At the rev-vdW-DF2 level, orthorhombic stannous sulfide (SnS) in Imm2 (+2% strain along the [001] axis, no transverse cell relaxation) shows a strain energy of 2.738 meV atom⁻¹ and a longitudinal stress in uniaxial tension (+) or compression (−) of 1.846 GPa.
At the r²SCAN level, Mn2FeGe in P4/mmm (remark: doubtful: it relaxed to a cell whose proportions differ from the given one's by over 8%) shows a ΔHf of -0.11 eV atom⁻¹.